[DFT (PBEsol)] monoclinic HfZr₅N₅ in C2/m, (100) slab, 9.6 Å thick film: work function = 3.0 eV